DFT (PBEsol) predicts that the (1 0 0) surface plane of CuCoCr in Imm2 (5.0 Å slab) (remark: doubtful) has a mean distance to the nearest neighbour of 2.289 Å, a distance between the film's outermost nuclei of 4.094 Å and a shortest distance between two atoms of 2.186 Å.
DFT (PBEsol) predicts that the (110) surface of CsCl-type MgRh in Pm-3m (8.7 Å film) has a mean distance to the nearest neighbour of 2.643 Å, a distance between the film's outermost nuclei of 6.835 Å and a shortest distance between two atoms of 2.606 Å.
PBE+D3(BJ) gives a two-dimensional crystal of W4S7Te in Cm (2L) a mean distance to the nearest neighbour of 2.434 Å, a height between the outermost atoms of 9.877 Å and a mean spacing of the layers of 6.329 Å.
DFT (PBE) gives the (10-10) surface of wurtzite InAs in P63mc (7.5 Å film) a mean distance to the nearest neighbour of 2.634 Å, a distance between the film's outermost nuclei of 5.695 Å and a shortest distance between two atoms of 2.596 Å.
DFT (PBEsol) predicts that the (010) surface of In2SbAs in Cm (13.4 Å film) has a mean distance to the nearest neighbour of 2.675 Å, a distance between the film's outermost nuclei of 12.04 Å and a shortest distance between two atoms of 2.615 Å.
DFT (PBE) gives a thin film exposing the (10-10) face of Hg2Na (thickness ≈ 14 Å, Al substituted for the outermost Hg) a mean distance to the nearest neighbour of 2.981 Å, a height between the outermost atoms of 11.60 Å and a distance from a replaced site to the nearest atom of the rest of the film of 2.698 Å.
r2SCAN meta-GGA predicts that the (1 0 0) surface plane of AlIn2Sb3 in I-4m2 (4.5 Å slab) has a mean distance to the nearest neighbour of 2.717 Å, a distance between the film's outermost nuclei of 3.359 Å and a shortest distance between two atoms of 2.622 Å.
DFT (PBEsol) gives the (1 0 0) surface plane of epsilon-SnAg3 in Pmmn (7.2 Å slab) a mean distance to the nearest neighbour of 2.912 Å, a distance between the film's outermost nuclei of 5.000 Å and a shortest distance between two atoms of 2.858 Å.
r2SCAN meta-GGA gives the (10-10) surface of Cu2InAlO4 in P-3m1 (8.0 Å film) a mean distance to the nearest neighbour of 1.881 Å, a distance between the film's outermost nuclei of 7.633 Å and a shortest distance between two atoms of 1.822 Å.
DFT (PBEsol) predicts that the (1 0 0) surface plane of Si3CGe2 in I-4m2 (5.4 Å slab) has a mean distance to the nearest neighbour of 2.169 Å, a distance between the film's outermost nuclei of 4.719 Å and a shortest distance between two atoms of 1.876 Å.
r2SCAN+rVV10 gives a two-dimensional crystal of CrSBr in Pmmn (2L) a mean distance to the nearest neighbour of 2.428 Å, a height between the outermost atoms of 13.60 Å and a mean spacing of the layers of 8.002 Å.
r2SCAN meta-GGA gives a sheet of V2ClF2Br3 a mean distance to the nearest neighbour of 2.229 Å, a height between the outermost atoms of 3.042 Å, a lattice constant a of 6.000 Å, a lattice constant b of 10.61 Å, a mean distance from Cl to its 2 nearest neighbours of 2.432 Å and a mean distance from F to its 2 nearest neighbours of 1.971 Å.